Computed values

Within r2SCAN meta-GGA, a (101) slab of manganese cobalt silicide (MnCoSi₄) [I4₁/acd] (nonmagnetic calculation) (remark: may be polar) is found to have a surface energy of 2.1 J/m².